Calculated properties

Task: estimate the HSE06-D3(BJ)//r2SCAN+rVV10 result for the etch step (*Si)GeF3 + HF(g) → *SiH + GeF4(g) (HF breaking the last Ge-Si back bond) on Si(111), with one H on each top Si atom (1.15 nm² cell) (remark: r2SCAN+rVV10 missed its lab check on barriers; a lower path may exist).
Answer: activation barrier (from the adsorbed state) 2.25 eV, transition-state energy (relative to the separated reactants) 1.95 eV and reverse barrier (from the adsorbed products) 1.64 eV

Task: estimate the RPBE//r2SCAN+rVV10 result for the reaction C5H5* + H* → CpH (ligand's removal by adsorbed hydrogen; following CpH → C5H5* + H*) on bare Mo(110) (1.12 nm² cell) (remark: not checked against measurements).
Answer: activation barrier 0.95 eV, reverse barrier (from the adsorbed products) 0.20 eV and overall barrier (largest rise from any state to a later one, desorption included) 1.75 eV

Task: estimate the r2SCAN+rVV10 result for the reaction NH2* → NH* + H* (decomposition of an adsorbed fragment; the group's H moves to a surface C atom that is two bonds from its site) at two neighbouring top atoms (C-NH2 and bare C) on otherwise H-covered 4H-SiC(000-1) (0.98 nm² cell) (remark: this method missed its lab check on barriers).
Answer: activation barrier 1.18 eV and reverse barrier 1.55 eV

Task: estimate the rev-vdW-DF2//r2SCAN+rVV10 result for the reaction O-H* + PH2(tBu) → O-PH(tBu)* + H2 (PH2(tBu) = (tert-butyl)phosphine) on amorphous Al2O3 surface bearing 7.2 OH groups per nm² (simulation cell cross-section 1.11 nm²) (remark: r2SCAN+rVV10 missed its lab check on barriers; a lower path may exist; one patch of a glass that a learned potential made; the slab has a lower form).
Answer: activation barrier (from the adsorbed state) 2.47 eV and transition-state energy (relative to the separated reactants) 1.61 eV

Task: estimate the r2SCAN+rVV10 result for the reaction O-AlEt2* → O-AlHEt* + CH2=CH2 (β-hydride elimination; following O-H* + AlEt3 → O-AlEt2* + C2H6; the grafted Al is bonded to one O and one OH of the surface) on α-cristobalite SiO2(101) with 4.9 single silanols per nm² (1.63 nm² cell) (remark: not checked against measurements).
Answer: activation barrier 2.01 eV and reverse barrier (from the adsorbed products) 0.52 eV

Task: estimate the RPBE//r2SCAN+rVV10 result for the reaction SiH2* → Si* + H2(g) (elimination from an adsorbed fragment; the group's H leaves with one of its own H atoms) bridging the two atoms of one dimer (Ge and Ge) on otherwise H-covered Si(001)-2×1, with its top layer of Ge (2.36 nm² cell) (remark: not checked against measurements; a higher saddle may lie on the way).
Answer: activation barrier 1.69 eV and reverse barrier (from the adsorbed products) 0.48 eV

Q: What does HSE06-D3(BJ)//r2SCAN+rVV10 give for the reaction C3H9OSi* + H* → C3H10OSi at a full inhibitor layer of (dimethylamino)trimethylsilane (bound by SiMe3(NMe2) + H* → SiC3H9* + C2H7N; 2.5 per nm²) on amorphous HfO2 surface bearing 6.7 OH groups per nm² (simulation cell cross-section 1.19 nm²) (remark: r2SCAN+rVV10 missed its lab check on layers' densities and losses; one patch of a glass that a learned potential made)?
A: The activation barrier is 0.80 eV, the reaction energy (to the adsorbed products) is 0.78 eV, the reaction energy (to the separated products) is 2.31 eV and the desorption energy of the gaseous product is 1.53 eV.

Task: estimate the optB88-vdW//r2SCAN+rVV10 result for the reaction O-H* + Ru(tmm)(CO)3 → O-Ru(CO)3(tmm·H)* (Ru(tmm)(CO)3 = tricarbonyl(trimethylenemethane)ruthenium) at a full inhibitor layer of (dimethylamino)trimethylsilane (bound by SiMe3(NMe2) + H* → SiC3H9* + C2H7N; 2.7 per nm²), less one molecule per cell, on amorphous MoO3, OH coverage 4.1 nm⁻² (native MoOx model) (simulation cell cross-section 1.46 nm²) (remark: not checked against measurements; a structure isn't fully relaxed; from a constrained structure, not a true saddle; one patch of a glass that a learned potential made).
Answer: activation barrier (from the adsorbed state) 0.76 eV